Calculated properties

Compound, Symmetry, System, Functional, Result
InAlTe3, No. 160, -, r²SCAN+rVV10, unit-cell edge length a 4.129 Å; lattice parameter c 29.54 Å
CaAg2Se2, No. 164, "(11-20) face, 8.6 Å film", r²SCAN+D4, calculated minimum vertical band gap 1.234 eV